Calculated properties

| compound | system | theory | remark | result |
|---|---|---|---|---|
| bare ruthenium(0001) | reaction MoCl5 → MoCl5* (between the inhibitors) at a full inhibitor layer of butanethiol (bound by BuSH → C4H9S* + ½ H2; 5.7 per nm²), less one molecule per cell,, 1.57 nm² surface unit cell, gas-phase pressure of 10 Pa | transition-state theory on optB88-vdW//r2SCAN+rVV10 | not checked against measurements; from a constrained structure, not a true saddle; the adsorbed precursor is ionized, so this holds only at about one per cell; the inhibitors move aside, over an unknown barrier; the top may be a constrained point on the way into the layer; with estimated vibrations | log10 of the site-normalized net reaction rate in s⁻¹ at 250 °C, with competing channels neglected 4.1; log10 of the site-normalized net reaction rate in s⁻¹ at 400 °C, with competing channels neglected 4.1; log10 of the site-normalized net reaction rate in s⁻¹ at 550 °C, with competing channels neglected 3.1 |
| methyl-functionalized amorphous SiO2 (model of SiOCH) with 2.8 Si-CH3/nm² and 1.4 OH/nm² | reaction [C2H3O2]* + Ta(NMe2)5 → NMe2* + [C2H3O2]Ta(NMe2)4 (Ta(NMe2)5 = pentakis(dimethylamido)tantalum) at a full inhibitor layer of acetic acid (bound by AcOH + OH* → C2H3O2* + H2O; 0.7 per nm²), 1.45 nm² surface unit cell, gas-phase pressure of 10 Pa | transition-state theory on HSE06-D3(BJ)//r2SCAN+rVV10 | not checked against measurements; one patch of a glass that a learned potential made; the slab may have a lower form; with estimated vibrations | log10 of the site-normalized net reaction rate in s⁻¹ at 150 °C, with competing channels neglected -20.7; log10 of the site-normalized net reaction rate in s⁻¹ at 250 °C, with competing channels neglected -17.1; log10 of the site-normalized net reaction rate in s⁻¹ at 350 °C, with competing channels neglected -14.7 |
| a-HfO2 slab with 6.7 surface OH per nm² | reaction OH* + BuCCH → C6H9* + H2O (BuCCH = 1-hexyne), 1.19 nm² surface unit cell, gas-phase pressure of 10 Pa | transition-state theory on optB88-vdW//r2SCAN+rVV10 | r2SCAN+rVV10 missed its lab check on sticking probabilities; one patch of a glass that a learned potential made | log10 of the site-normalized net reaction rate in s⁻¹ at 150 °C, with competing channels neglected -3.7; log10 of the site-normalized net reaction rate in s⁻¹ at 250 °C, with competing channels neglected -2.4; log10 of the site-normalized net reaction rate in s⁻¹ at 350 °C, with competing channels neglected -1.6; log10 of the site-normalized net reaction rate in s⁻¹ at 450 °C, with competing channels neglected -1.1 |
| amorphous Al2O3 with 7.2 OH per nm² | reaction [C2H3O2]* + MoCp2H2 → H* + [C2H3O2]MoH(C5H5)2* (MoCp2H2 = bis(cyclopentadienyl)dihydridomolybdenum) at a full inhibitor layer of acetic acid (bound by AcOH + OH* → C2H3O2* + H2O; 5.4 per nm²), less one molecule per cell,, 1.11 nm² cell, gas at 10 Pa | transition-state theory on rev-vdW-DF2//r2SCAN+rVV10 | not checked against measurements; from a constrained structure, not a true saddle; one patch of a glass that a learned potential made; the product can fall back, so it assumes a further step that takes 1 s; the reference layer relaxed to a lower form; the slab has a lower form; with estimated vibrations | log10 of the site-normalized net reaction rate in s⁻¹ at 150 °C, with competing channels neglected -28.6; log10 of the site-normalized net reaction rate in s⁻¹ at 250 °C, with competing channels neglected -25.8; log10 of the site-normalized net reaction rate in s⁻¹ at 350 °C, with competing channels neglected -23.9 |